Crystal	Space group	Theory	Remark	ΔH_mix relative to Ga₂PSb (P4̄m2) and In₂PSb (P4̄m2) [meV atom⁻¹]
Ga₃InP₂Sb₂	Fmm2	GGA-PBE	doubtful: it includes the strain energy of another functional's geometry	8.036